Calculated properties

According to r²SCAN+rVV10, ordered TiSe1.5Te0.5 [R3m] has a heat of formation of -1.06 eV/atom. According to DFT (PBEsol), Ba2HfS6Sn [Pmn21] has a heat of formation of -1.49 eV/atom. At the PET-OMat-S (machine-learned potential) level, Cd2HgSe2Te [Cm] shows a heat of formation of -0.43 eV/atom. At the r2SCAN meta-GGA level, ScIn2Al2As5 [R3m] shows a heat of formation of -0.60 eV/atom.